Simulation summary

| crystal | space group | functional | calculated band-gap energy [eV] | lab value |
|---|---|---|---|---|
| GaN2P | Cc, monoclinic | hybrid DFT (HSE06) | 2.99 | - |
| Ca2I2MgTe2 | R-3m, rhombohedral | HSE06+D3 | 3.09 | - |
| O6SSb2 | C2/c, monoclinic | hybrid DFT (HSE06) | 4.97 | - |
| BKS2 | R-3c, rhombohedral | hybrid DFT (HSE06) | 3.76 | - |
| BCl3H4Li4 | P63mc, hexagonal | DFT (r2SCAN) | 6.84 | - |
| FeNiP4 | P21 | hybrid DFT (HSE06) | 1.03 | - |
| sodium barium phosphide (NaBaP) | P63/mmc, hexagonal | hybrid DFT (HSE06) | 1.28 | - |
| Hg2CrO4 | P2/c | hybrid DFT (HSE06) | 1.88 | - |
| HOSc | F-43m, cubic | hybrid DFT (HSE06) | 4.33 | - |
| CsHgSbSe3 | Cmc21, orthorhombic | hybrid DFT (HSE06) | 1.61 | CsHgSbSe3 (orthorhombic): band gap = 1.65 eV |
| lithium boride (Li7B2) | P-6m2, hexagonal | DFT (r2SCAN) | 0.00 | - |
| LiSrAlP2 | P3m1 | hybrid DFT (HSE06) | 1.29 | - |